Simulation summary

Within HISS, extra N atom at an interstitial site near the amorphous Al2O3/amorphous InGa3Zn2O8 interface (0.7 Å into the amorphous InGa3Zn2O8 from interface 2, bonded to 1 In + 2 O at charge +3, bonded to 1 Ga + 1 O + 2 Zn at charge -1) (remark: one site in one model; includes a wider rearrangement of the stack; the same calculation in HSE06 missed its lab check) is found to have a transition level above valence band of amorphous InGa3Zn2O8 (+2/+1) of 2.67 eV.
In-on-Hf substitutional defect near the amorphous HfO2/amorphous InGa3Zn2O8 heterointerface (site in the amorphous HfO2 film, 2.2 Å off interface 2, CN = 6 (O)) was studied in HISS (remark: one site in one model; involves a charge at which the stack's own anions bond to each other; the same calculation in HSE06 missed its lab check), where its transition level above valence band of amorphous InGa3Zn2O8 (+1/-1) equals 1.69 eV.